Simulation summary

With r²SCAN+rVV10, we obtain for a C atom (bonded to O and 2 C, and to Ru of the surface; one of 2 alike) of intact adsorbed acetylacetone (enol) on uncovered (0001) face of ruthenium (θ = 0.99 nm⁻²) a bond length C-O of 1.41 Å, a shortest bond length C-C of 1.43 Å, a longest bond length C-C of 1.50 Å, a bond length C-Ru (to the surface) of 2.26 Å and a height above the adsorbate-free surface's top heavy atom of 2.1 Å.
With hybrid DFT (HSE06), we obtain for oxygen vacancy in amorphous InGaZnO4 (number of atoms: 168, sample index: 4, Fermi level: CBM, reference: ½O2) (remark: a learned potential made the glass; not checked against measurements) a lowest formation energy plus long-range migration barrier (charge +2) of 3.79 eV.
Calculations on Ti_Si in TiSi (titanium monosilicide) (space group Pnma) with r²SCAN + dilute-defect thermodynamics (remark: not checked against measurements; it's magnetic in only some functionals) yield an effective formation energy at low temperature (stoichiometric crystal) of 3.32 eV.
With RPBE, we obtain for regular Si-Si bonding site near the interface of Si(001) with Si4O5N2 (1.0 Å into the Si from interface 1, total charge 0, reaction: among the atoms of Si-Si + HCl, a step that breaks Si-Si and Cl-H and forms Si-H, Si-Cl and Si-H) (remark: one path at one site in one model; not checked against measurements) an energy of the initial state relative to the neutral site alone and HCl in the gas of 0.32 eV and an energy of the final state relative to the neutral site alone and HCl in the gas of 0.93 eV.
With LAK on r²SCAN geometries, we obtain for an O atom (bonded to 1 In and 3 Zn; 3.60 Å from the defect) at interstitial H (charge -1; as a hydroxyl; nearest metals Zn at 2.4 Å, Zn at 2.5 Å, Zn at 2.5 Å, Ga at 2.7 Å and In at 2.8 Å) in amorphous In-Ga-Zn-O (In:Ga:Zn = 5:1:6) (remark: such values missed their lab check; a learned potential made the glass; it may ionize in a larger cell; metals trap two of the electrons, and in HSE06 such forms are almost never as stable as charge +1; includes a lasting rearrangement of the glass) a quadrupole coupling C_Q of ¹⁷O of 1.58 MHz.
With DFT (LDA), we obtain for wurtzite GaN doped with 4.17% B on the cation sites ((0001) film, equibiaxial strain +2%, one SQS realization, cell contents Ga46B2N48) (remark: not checked against measurements) a longitudinal sound speed along c at open circuit of 8.01 km/s.
Calculations on the dissociation of adsorbed AlBrI3 into adsorbed AlBrI2 and I on the Al/Sc-terminated Al3Sc(111) surface with r²SCAN+rVV10//rev-vdW-DF2 (remark: the same calculation in rev-vdW-DF2 missed its lab check) yield an activation barrier from the adsorbed reactant of 0.25 eV.
With r²SCAN ΔSCF on r²SCAN+rVV10 geometries, we obtain for a surface Ni atom (bonded to 4 Si, and to Al of the adsorbate; 0.1 Å below the adsorbate-free surface's top heavy atom) beside reacted AlMe2(OiPr) (split into C4H10AlO (on Ni and Si) and CH3 (on Si)) on pristine NiSi(010) in the Pnma setting with b as the smallest lattice parameter (θ = 0.44 nm⁻²) (remark: its lab check passed, but had no case like this; the thin slab distorts; the surface is metastable, as it has a lower form; other products may be lower) a core-level Ni 2p3/2 binding-energy shift (relative to the substrate's own line) of -0.47 eV, an initial-state part of the Ni 2p3/2 shift (relative to the substrate's own line) of -0.62 eV and a final-state (screening) part of the Ni 2p3/2 shift (relative to the substrate's own line) of 0.15 eV.
With transition-state theory on optB88-vdW//r²SCAN+rVV10, we obtain for the reaction O-H* + Ru(PhEt)(Et-chd) → O-Ru(Et-chd)(PhEt·H)* (Ru(PhEt)(Et-chd) = (1-ethyl-1,4-cyclohexadiene)(ethylbenzene)ruthenium) on Cu2O(100) with bridging OH at an areal density of 5.6/nm², standing in for copper's native oxide (1.43 nm² surface unit cell, gas-phase pressure of 10 Pa) (remark: r2SCAN+rVV10 missed its lab check on sticking probabilities; a lower path may exist; crowded by its periodic images; the product can fall back, so it assumes a further step that takes 1 s; with estimated vibrations) a log10 of the net rate per site in s⁻¹, ignoring competing reactions (150 °C) of -13.6, a log10 of the net rate per site in s⁻¹, ignoring competing reactions (250 °C) of -14.0, a log10 of the net rate per site in s⁻¹, ignoring competing reactions (350 °C) of -14.3 and a log10 of the net rate per site in s⁻¹, ignoring competing reactions (450 °C) of -14.5.
Calculations on HfCl4 adsorbed on an α-cristobalite SiO2(101) slab carrying 4.9 F per nm² (adsorbed without dissociation, 0.61/nm²) with r²SCAN+rVV10 yield a net Bader charge on the adsorbate of 0.02 e and a vacuum level shift on adsorption of 0.26 eV.
Calculations on the decomposition SiH2F* → SiHF* + H* over Si-terminated PtSi(011), indexed with b < a < c with optB88-vdW//rev-vdW-DF2 (remark: the same calculation in rev-vdW-DF2 missed its lab check) yield an activation barrier from the adsorbed reactant of 0.50 eV.
Calculations on gaseous GaH3(NMe3) (name: trihydrido(trimethylamine)gallium) with B2GP-PLYP-D3(BJ)//ωB97X-D3(BJ) (remark: not checked against measurements; the ion is at best metastable) yield an anion vertical detachment energy (the anion is in loosely held pieces) of 0.97 eV.
Calculations on a missing gallium atom with 2 added H near the interface of amorphous SiO2 on amorphous InGaZnO4 (2.6 Å into the a-InGaZnO4 from interface 1) with hybrid DFT (HSE06) (remark: one site in one model; the defect moves or rebonds away from this site; includes a wider rearrangement of the stack; not checked against measurements) yield a binding energy (positive if bound) relative to 2 free H atoms (charge +2 before and after) of 8.26 eV.
With r²SCAN-D4//ωB97X-D3(BJ), we obtain for gaseous Sc(SH)2 (name: bis(sulfanyl)scandium) (remark: not checked against measurements) a vertical ionization energy of 7.01 eV, an adiabatic ionization energy of 6.55 eV, a vertical electron affinity of 1.24 eV, an adiabatic electron affinity of 1.29 eV and an anion vertical detachment energy of 1.31 eV.
Calculations on the second transition state in the aqueous cleavage of the Si-H bond of Si(GeH3)2(OH)-H (a cluster model of SiGe) by water (3 further explicit waters, in pure water, associative path; at this point: Si-H breaks and H transfer) with ωB97M-V/SMD//B3LYP-D4 yield a Si-H Wiberg bond order (bond to the leaving group) of 0.39, an intrinsic atomic orbital charge on the central Si of 1.03 e and an intrinsic atomic orbital charge on the leaving H of -0.31 e.
With optB88-vdW//r²SCAN+rVV10, we obtain for the reaction SiH2(NEt2)2 → SiH(NEt2)2* + H* (SiH2(NEt2)2 = bis(diethylamino)silane) at a full inhibitor layer of aniline (bound by aniline → C6H6N* + ½ H2; 2.6 per nm²), less one molecule per cell, on clean (110) facet of Mo (1.54 nm² supercell) (remark: not checked against measurements) a transition-state energy (relative to the separated reactants) of -2.42 eV, an activation barrier (from the adsorbed state) of 0.19 eV and a reaction energy (from the separated reactants to the adsorbed products) of -2.70 eV.
Calculations on the gas-phase reaction BH2(NMe2) → BH(NMe2) + H with PBE0-D3(BJ) (remark: not checked against measurements) yield a bond dissociation enthalpy at 298 K of 426.7 kJ/mol and a reaction entropy at 298 K and 1 bar of 125 J/(mol K).
Calculations on the gas-phase dissociative electron attachment e⁻ + SiH2FBr → SiH2Br + F⁻ with ωB97M-V//ωB97X-D3(BJ) (remark: not checked against measurements) yield a thermochemical threshold energy at 0 K of 3.20 eV.
Calculations on 2H-phase WS2 (P63/mmc) with 3.12% Nb-for-W substitution (dopant concentration 5.7×10²⁰ cm⁻³) (layered crystal in bulk form, neutral dopant superlattice, r2SCAN+rVV10 cell parameters of the undoped host, SOC excluded) with HSE06 on r²SCAN+rVV10 geometries (remark: not checked against measurements) yield an energy of the conduction valley at 0.25 of the way from K to H relative to the band edge (undoped host) of 0.119 eV and a change on doping in the energy of the conduction valley at 0.25 of the way from K to H relative to the band edge of 0.016 eV.
Calculations on a W atom (bonded to 6 C) of intact adsorbed W(CO)6 on uncovered (111) face of copper (θ = 1.14 nm⁻²) with PBEsol ΔSCF on r²SCAN+rVV10 geometries (remark: its lab check passed, but had no case like this; its calibration, in a metal, may not carry over; at best metastable, as a reacted form is lower; less sure for a transition metal in a compound) yield a core-level W 4f7/2 binding energy (from the Fermi level, calibrated to one measured line) of 31.87 eV.
With r²SCAN+rVV10, we obtain for bis(cyclopentadienyl)dihydridomolybdenum adsorbed on a full inhibitor layer of butanethiol (bound by BuSH → C4H9S* + ½ H2; 5.6 per nm²) on TiN(100) (clean surface) (1.78 nm² supercell) (remark: the reference layer relaxed to a lower form) a shortest distance from the molecule's H to an inhibitor's H of 2.16 Å, a height of the precursor's Mo above the undisturbed layer's top heavy atom of 4.0 Å and a net Bader charge of the adsorbed molecule of 0.02 e.
With r²SCAN on HSE06 geometries, we obtain for the V_Ga–V_P center in GaP (gallium phosphide) (charge +1, spin 1/2, about Cs symmetry, nucleus: Ga with 4 P at 2.34 to 2.41 Å, 5.77 Å from the atom with the most spin, mean of 2 alike) (remark: the isotropic part lacks core polarization; in a test radical the isotropic part was over 25% off the all-electron value) an isotropic ⁶⁹Ga hyperfine coupling a of 41.8 MHz and an axial ⁶⁹Ga hyperfine coupling b (A∥ = a + 2b) of 5.59 MHz.
With DFT (r2SCAN), we obtain for a vacancy of N next to interstitial H in wurtzite AlN (space group P63mc) (charge 0) (remark: such values missed their lab check, which had only other elements) an initial-state Al 2p binding-energy shift from the perfect crystal (mean over 2 atoms 1.6 Å from the defect's centre) of 0.41 eV, an initial-state Al 2p binding-energy shift from the perfect crystal (mean over 2 atoms 2.5 Å from the defect's centre) of 0.36 eV, an initial-state Al 2p binding-energy shift from the perfect crystal (one atom 2.7 Å from the defect's centre) of 0.04 eV, an initial-state Al 2p binding-energy shift from the perfect crystal (one atom 2.8 Å from the defect's centre) of 0.03 eV and an initial-state Al 2p binding-energy shift from the perfect crystal (mean over 2 atoms 3.6 Å from the defect's centre) of -0.01 eV.
With rev-vdW-DF2 with HSE06 band edges, we obtain for Ga_In in In3AlAs4 (space group P-43m) (ordered alloy, chemical potentials referenced to the elemental phases) (remark: not checked against measurements) a formation energy with Fermi level in mid gap of -0.31 eV and a most stable charge with Fermi level in mid gap of 0.00 e.